Calculations on Sn2SiGeO8 in P1 with MACE-MPA-0 (machine-learned potential) yield a formation energy of -1.93 eV/atom.
Calculations on H4NBr phase IV with PBE+D3 yield a formation energy of -0.75 eV/atom. In experiments on H4NBr (solid, Pm-3m), the formation enthalpy is -270.8 kJ/mol (298 K).
With DFT (PBEsol), we obtain for Cu3Sn in P63/mmc a formation energy of -0.02 eV/atom. When Cu3Sn (ε) is measured, the formation enthalpy is -31 kJ/mol (298 K).
With DFT (r2SCAN), we obtain for In2AlCu3O6 in C2/m, #12 a formation energy of -1.62 eV/atom.
Calculations on Ag6LiNaI8 in F-43m, #216 with DFT (PBEsol) yield a formation energy of -0.59 eV/atom.
Calculations on Al2In4Se3S3 in Cm, #8 with PBE+D3 (remark: doubtful: it includes the strain energy of another functional's geometry) yield a formation energy of -0.61 eV/atom.
Calculations on Y2Al2GeSi in C2/m with DFT (PBE) yield a formation energy of -0.66 eV/atom.
Calculations on NbTaC in P3m1, #156 with DFT (r2SCAN) yield a formation energy of -0.68 eV/atom.
With PET-OMat-S (machine-learned potential), we obtain for InAlSc6N8 in P2/m, #10 a formation energy of -1.55 eV/atom.
Calculations on Nb4SiCN2 in I4/mmm, #139 with PET-MAD-S 1.6 (machine-learned potential) yield a formation energy of -0.58 eV/atom.
Calculations on Ca2LiNaH2Si2O8 in P1, #1 with MACE-MPA-0+D3(BJ) (machine-learned potential) yield a formation energy of -2.68 eV/atom.
Calculations on ZrHf3Se7Te in Cm, #8 with MACE-MPA-0 (machine-learned potential) (remark: doubtful: it includes the strain energy of another functional's geometry) yield a formation energy of -1.27 eV/atom.
With PET-MAD-S 1.6 (machine-learned potential), we obtain for WSi3C4 in P3m1, #156 a formation energy of -0.04 eV/atom.
Calculations on Ba2HF3 in R3m, #160 with DFT (PBEsol) yield a formation energy of -3.02 eV/atom.
With r²SCAN+rVV10, we obtain for ordered HfS0.5Se1.5 in Pm, #6 (remark: doubtful: it includes the strain energy of another functional's geometry) a formation energy of -1.64 eV/atom.
With SevenNet-l3i5 (machine-learned potential), we obtain for TaNb2VP4 in Cm a formation energy of -0.92 eV/atom.